First-principles data

- Al5N2PAs2 [R3m], -2.4% strain along [0001], no Poisson relaxation: DFT-PBE elastic strain energy 6.675 meV atom⁻¹, uniaxial stress (+ tensile, − compressive) -5.159 GPa
- PtRu [R-3m], -0.5% (0001) biaxial strain: PET-MAD-S 1.6 (machine-learned potential) elastic strain energy 1.251 meV atom⁻¹, mean biaxial stress (tension positive) -2.828 GPa
- HFeO2 [P-1]: DFT-PBE magnetic moment per atom 0.00 μB/atom
- ordered SrBr1.5I0.5 [P-6m2]: GLLB-SC orientationally averaged effective hole mass (harmonic average) 3.222 m_0